First-principles data

C2/MoSi2(110) (tetragonal phase, Mo/Si-terminated) by optB88-vdW//rev-vdW-DF2 (remark: the same calculation in rev-vdW-DF2 missed its lab check) -> ΔE_form (ref. CH4(g) and H2(g)) 3.16 eV
CH3C(C)N* on Mo(321) by r2SCAN+rVV10//rev-vdW-DF2 (remark: the same calculation in rev-vdW-DF2 missed its lab check) -> E_form (ref. CH4(g), NH3(g), H2(g)) 1.83 eV